MACE-MPA-0 (machine-learned potential) gives PbGeO₂Te (I4mm, No. 107) an atomic volume of 19.3 Å³ per atom.
DFT (PBE) gives the sodium gallium bismuth iodide NaGaBiI (P6₃mc, No. 186) an electronic DOS in a window of about ±0.2 eV centered on the Fermi energy of 0.627 states/eV per atom.
SevenNet-0 (machine-learned potential) gives NbSi₂C₃ (P3m1, No. 156) an atomic volume of 11.6 Å³ per atom.
DFT (PBEsol) predicts that AuSbW₂O₈ (P2, No. 3) has a lattice parameter a of 5.106 Å, a cell length b of 5.754 Å, a c-axis length of 5.423 Å, a mass per unit volume of 8.489 g cm⁻³, an average distance from each atom to its closest neighbor of 1.892 Å and a conventional unit-cell parameter β of 90.21 °.
PET-OMat-S (machine-learned potential) gives the Sc-Al-Bi compound ScAlBi₂ (R3m, No. 160) a bulk modulus B of 35 GPa.
PET-OMAD-S+D3(BJ) (machine-learned potential) gives the gallium aluminum nitride GaAl₃N₄ (P3m1, No. 156) (uniaxially strained by +0.8% along [0001]) an atomic volume of 10.6 Å³ per atom.
PBE+D3 predicts that Sn2S3Se (Pm) (+1% biaxial strain in the (100) plane) (remark: doubtful) has an electron band mass of 0.34 m_0.
DFT-LDA predicts that the Nb-Sn compound NbSn₂ (Fddd, No. 70) has an electronic DOS in a window of about ±0.4 eV centered on the Fermi energy of 0.518 states/eV per atom.
DFT (PBEsol) gives Zn₂SSe (P-4m2, No. 115) (+2.4% biaxial strain parallel to (110), zero out-of-plane strain) a theoretical min. direct gap of 1.137 eV.
DFT (PBEsol) gives YSc2InN4 (P2/m) a hole effective mass (harmonic mean over directions) of 0.396 m_0, a Hill-averaged shear modulus G_H of 125.2 GPa, a VRH Young's modulus of 308.0 GPa, a polycrystalline Poisson's ratio ν (Hill average) of 0.230 and a v_L (polycrystal) of 7.785 km/s.
rev-vdW-DF2 gives Hg₂SSe (Amm2, No. 38) a mass per unit volume of 8.976 g cm⁻³, an average distance from each atom to its closest neighbor of 2.695 Å, a lattice parameter a of 3.829 Å, a cell length b of 3.753 Å, a c-axis length of 13.19 Å and a mean bond length between the Hg site and its 5 nearest neighbours of 2.801 Å.
PET-OMat-S (machine-learned potential) gives Si₃Ge₅ (Cm, No. 8) (+1% equibiaxial strain in (001)) a strain energy of 2.058 meV per atom and a ⟨σ_∥⟩ (tension positive) of 1.429 GPa.